Computed values

Formula, Space group, System, Functional, Remark, Result
rocksalt MgO, -, "nearest-neighbor Sc_Mg–H_i pair, charge +1, spin 1/2, about C3v symmetry, nucleus: O with 1 H at 1.98 Å, 5 Mg at 2.08 to 2.23 Å and 1 Sc at 2.13 Å, 1.98 Å from the atom with the most spin, mean of 3 alike", PBEsol on HSE06 geometries, this charge is never the stable one, isotropic ¹⁷O hyperfine constant A_iso -47.6 MHz; uniaxial hyperfine constant b of the oxygen-17 nucleus (A∥ = a + 2b) -16.4 MHz; ¹⁷O quadrupole coupling constant 0.53 MHz; integrated spin magnetization in the atom's Voronoi volume 0.100 electrons
monoclinic HfO2, P21/c, "Se on O's site, charge -1, spin 1/2, on the O site with 3 Hf at a mean 2.08 Å, about C1 symmetry, nucleus: O with 4 Hf at 2.13 to 2.27 Å, 2.13 Å from the atom with the most spin", HSE06, -, isotropic ¹⁷O hyperfine constant A_iso 0.93 MHz; uniaxial hyperfine constant b of the oxygen-17 nucleus (A∥ = a + 2b) -6.33 MHz; ¹⁷O quadrupole coupling constant -0.40 MHz; η_Q 0.40; integrated spin magnetization in the atom's Voronoi volume 0.076 electrons; atomic p spin population ρ_p (PAW sphere) 0.014 electrons